First-principles data

Q: What does r2SCAN ΔSCF on r2SCAN+rVV10 geometries give for a C atom (in C12H15HfS; bonded to 3 H and C; one of 2 alike) of the adsorbed product of the step O-Hf(MeCp)2(OMe)* + H2S → O-Hf(MeCp)2(SH)* + MeOH (earlier: Hf(MeCp)2Me(OMe) binds at O-H and loses Me as CH4) on α-cristobalite SiO2(101) with 4.9 single silanols per nm² (coverage 0.61 per nm²) (remark: not checked against measurements; the product may have lower forms)?
A: The core-level C 1s binding-energy shift (relative to C bonded to 3 H and C in gaseous Hf(MeCp)2Me(OMe)) is -0.18 eV.